Simulation summary

Within r²SCAN, Ni6AlGe in P4/mmm is found to have a largest atom-resolved magnetic moment of 0.33 Bohr magnetons, a magnetic polarization J of 0.17 T, an abs(P(EF)) of 73 % and an energy by which FM order is favored over the best competing order of 12 meV per magnetic atom.
Within r2SCAN+U, CsMgVF6 in Imma is found to have a largest atom-resolved magnetic moment of 1.52 Bohr magnetons, a magnetic polarization J of 0.00 T and an energy by which FM order is favored over the best competing order of -1 meV per magnetic atom.